{"formula": "CoCp2 adsorbed on Co/Si-terminated CoSi(100) precovered with 10.2 H per nm²", "case": "A = 1.56 nm²", "xc": "optB88-vdW//rev-vdW-DF2", "remark": "the same calculation in rev-vdW-DF2 missed its lab check on clean surfaces; includes a transfer of charge that depends on the cell, and is probably overstated", "adsorbate binding energy (negative = attractive) [eV]": -1.32}